| crystal | symmetry | case | functional | calculated electronic band gap [eV] |
|---|---|---|---|---|
| ZrTiSe4 | P2/m | biaxially strained by +3% in the (100) plane | DFT-LDA | 0.00 |
| Cs2Pd3Se4 | Fmmm | - | HSE | 1.89 |
| In5GaNP4As | R3 | - | LC-ωPBE | 5.49 |
| CaIrB | P-6m2 | - | HISS | 0.00 |
| MgZn2S2Se | P3m1 | with the lattice vectors of CdZn2S2Se | GW (G0W0@HSE06) | 3.28 |
| MoOBr2I2 | C2/m | - | DFT-LDA | 0.00 |
| Ir6Zn3ZrAl2 | Immm | biaxially strained by +1.5% in the (100) plane, cell otherwise fixed | optB88-vdW | 0.00 |
| PdAuAgIn | I-4m2 | - | optPBE-vdW | 0.00 |
| In5GaN6 | P31m | - | AK13 | 0.70 |
| GaAlAs2 | P3m1 | - | GW (G0W0@PBE) | 1.53 |
| KAgTe | P4/nmm | - | HSE | 1.59 |
| BaMgS2O8 | R-3 | -1.2% biaxial strain in the (10-10) plane | HSE12 | 8.81 |